First-principles data

| Compound | Space group | Case | Method | Wave-like tunneling fraction of κL at room temperature from the Boltzmann transport equation with a machine learning potential [%] | MLIP-BTE ratio of four-phonon to total scattering for heat-conducting modes at room temperature [%] | Phonon mean free path at 50% cumulative lattice thermal conductivity at room temperature (BTE, machine-learning potential) [nm] | κ_lat (a axis, 300 K, MLIP-BTE) [W m-1 K-1] | Lattice thermal conductivity along the b axis at room temperature from the Boltzmann transport equation with a machine-learning potential [W m-1 K-1] | Lattice contribution to the c-axis thermal conductivity at room temperature from Boltzmann transport theory with a machine learning potential (MLP) [W m-1 K-1] |
|---|---|---|---|---|---|---|---|---|---|
| magnesium orthotellurate | R-3 | temperature: 300 | Boltzmann equation in PET-MAD, on a structure that the potential relaxed and DFT didn't | 7.72 | 5.0 | 37.3 | 8.21 | 8.21 | 7.26 |